{"formula": "tetragonal ordered Ba0.25Ca0.75S", "sg": "#123", "case": "under an applied pressure of 2 GPa", "xc": "r²SCAN+SOC", "theoretical E_g (direct) [eV]": 2.392}
{"formula": "tetragonal Hf2Sn", "sg": "#140", "xc": "r²SCAN+SOC", "E_form [eV per atom]": -0.3}
{"formula": "orthorhombic GaB2Sb3", "sg": "#44", "xc": "DFT-PBEsol", "D_calc [g/cc]": 6.053, "avg. NN distance r_NN [angstrom]": 2.325, "lattice parameter a [angstrom]": 3.862, "lattice parameter b [angstrom]": 11.67, "unit-cell parameter c [angstrom]": 5.556, "Sb-site bond distance averaged over the first neighbor shell [angstrom]": 2.297}
{"formula": "trigonal Zn2MnI6", "sg": "#162", "xc": "r²SCAN+rVV10", "E_form [eV per atom]": -0.9}
{"formula": "ZnCN2", "sg": "R-3m", "xc": "DFT (LDA)", "bulk modulus B [GPa]": 142}
{"formula": "AlN (aluminium nitride)", "case": "-1% strain applied along the [0001] axis", "xc": "DFT-PBEsol", "lowest zone-center optical phonon frequency (negative if imaginary) [cm⁻¹]": 237.8, "mean κ_lat (T = 300 K) [W m⁻¹ K⁻¹]": 313.9, "lattice contribution to the thermal conductivity normal to the c axis at 300 K [W m⁻¹ K⁻¹]": 323.2, "lattice thermal conductivity in the c direction at 300 K [W m⁻¹ K⁻¹]": 295.1, "mean phonon thermal conductivity κ_ph at 300 K, excluding phonon-isotope scattering [W m⁻¹ K⁻¹]": 314.2, "expt.": "unstrained AlN (P63mc): thermal conductivity 170 W/(m K) (packaging ceramic), thermal conductivity 180 W/(m K) (substrate ceramic), thermal conductivity 260 W/(m K) (ceramic, >99.8% purity)"}
{"formula": "tetragonal Ag2CdVTe4", "sg": "#121", "case": "-1.5% strain applied along the [001] axis", "xc": "DFT-r2SCAN", "theoretical VBM–CBM gap [eV]": 0.0}
{"formula": "BaAgZnAs2", "sg": "I-4m2", "case": "on the lattice of BaCuZnAs2", "xc": "DFT-PBEsol", "ρ(300 K) [micro-ohm cm]": 50}
{"formula": "tetragonal Nb3TiMo4", "sg": "#123", "xc": "PET-OMat-S (machine-learned potential)", "average volume per atom [Å3/atom]": 17}
{"formula": "monoclinic ordered Cd0.5Hg0.5S", "sg": "#5", "xc": "PET-OMat-S+D3(BJ) (machine-learned potential)", "average volume per atom [Å3/atom]": 22}
{"formula": "MnCoPtNi", "sg": "Pmmm", "case": "+0.75% biaxial strain in the (001) plane", "xc": "DFT-HSE06", "N(E) within ~0.2 eV of E_F [states/eV per atom]": 0.260, "spin polarization near the Fermi level [%]": -37.26, "maximum local spin moment [Bohr magnetons]": 4.229, "strain energy per atom [meV/atom]": 0.704, "mean in-plane stress (negative in compression) [GPa]": 1.204}
{"formula": "Ge2SSe3", "sg": "P-3m1", "xc": "r²SCAN+rVV10", "average volume per atom [Å3/atom]": 22}
{"formula": "orthorhombic Ta2WMoAs4", "sg": "#38", "xc": "LAK", "theoretical VBM–CBM gap [eV]": 0.0}
{"formula": "rhombohedral H3SBr", "sg": "#160", "case": "-1.5% strain applied along the [1-100] axis", "xc": "HSE06+D3", "average volume per atom [Å3/atom]": 16}
{"formula": "CsMgAgSe2", "sg": "Cmme", "xc": "DFT-r2SCAN", "average ε_∞": 4.441, "long-wavelength index of refraction (isotropic average)": 2.107}
{"formula": "VNi", "sg": "P4/nmm", "xc": "DFT (LDA)", "N(E) within ~0.4 eV of E_F [states/eV per atom]": 0.987}
{"formula": "SrHgSn", "sg": "P63mc", "case": "+2% uniaxial strain along [0001]", "xc": "DFT-PBEsol", "N(E) within ~0.2 eV of E_F [states/eV per atom]": 0.158, "strain energy per atom [meV/atom]": 1.371, "axial stress under uniaxial loading (tensile positive) [GPa]": 0.733}
{"formula": "BaAu2O4", "sg": "I41/a", "case": "+1.2% uniaxial strain along [001]", "xc": "DFT-HSE06", "theoretical E_g (direct) [eV]": 3.047}
{"formula": "tetragonal NbMoN", "sg": "#129", "case": "biaxially strained by -1% in the (001) plane", "xc": "DFT-PBEsol", "N(E) within ~0.2 eV of E_F [states/eV per atom]": 0.284, "strain energy per atom [meV/atom]": 5.233, "mean in-plane stress (negative in compression) [GPa]": -7.106}
{"formula": "orthorhombic Mo3AlGa2Sb3", "sg": "#42", "case": "biaxially strained by -0.8% in the (100) plane", "xc": "r²SCAN+SOC", "N(E) within ~0.2 eV of E_F [states/eV per atom]": 0.100, "strain energy per atom [meV/atom]": 2.618, "mean in-plane stress (negative in compression) [GPa]": -3.126}
{"formula": "rhombohedral Sr4As2HBr", "sg": "#166", "xc": "PET-OMAD-S (machine-learned potential)", "E_form [eV per atom]": -1.2}
{"formula": "rhombohedral BaAs2Te4", "sg": "#166", "xc": "SCAN", "directional harmonic mean hole mass ⟨1/m_h*⟩⁻¹ [m_e]": 0.294}
{"formula": "orthorhombic Ru4PtNi", "sg": "#65", "xc": "DFT-r2SCAN", "E_form [eV per atom]": 0.1}
{"formula": "orthorhombic ordered Si0.5Ge0.5", "sg": "#44", "xc": "CHGNet 0.3.0 (machine-learned potential)", "maximum phonon frequency at Γ (simulation cell) [cm⁻¹]": 331.9}